{"formula": "the reaction Rh(CH2CHCH2)(CO)2* → Rh(CO)2* + CH2CHCH2* on Rh(111) precovered with 7.9 O per nm²", "case": "1.01 nm² cell", "xc": "harmonic transition-state theory on rev-vdW-DF2", "remark": "this method missed its lab check on clean surfaces' barriers; the layer rearranges into a higher form than its reference, and a lower one may exist; the search may have missed a lower arrangement of the layer; DFT didn't follow the whole path; may be too fast, as any rise to the separated fragments isn't counted", "200 °C forward rate constant, log10(k/s⁻¹)": -6.7, "300 °C forward rate constant, log10(k/s⁻¹)": -3.4, "400 °C forward rate constant, log10(k/s⁻¹)": -1.1, "base-10 logarithm of the reaction probability per incident gas molecule at 300 °C, if not blocked by the layer": -5.0}
{"formula": "ferroelectric t-PbZr0.5Ti0.5O3(001) (P4mm) between (001)-oriented chromium plates with no voltage across them", "case": "16 cation planes thick, ending in (Zr,Ti)O2 below and PbO above, ordered alloy, bcc Cr strained to fit the film, abrupt single-domain model, polarized away from the top interface", "xc": "PBEsol on r2SCAN+rVV10 geometries", "remark": "the same calculation in HSE06 missed its lab check; sensitive to spin; carriers spilled into the film in r2SCAN+rVV10, so barriers and fields reflect a pinned band edge, not the interface; electrons in the film probably pin an interface's barrier", "Schottky barrier for electrons ΦBn (P away from the contact) [eV]": 0.17, "n-type SBH (polarization into the interface) [eV]": -0.10, "hole SBH at the interface on the tail side of the polarization vector [eV]": 2.23, "depth of the valence-band maximum below the electrode Fermi level (P toward the interface) [eV]": 2.50}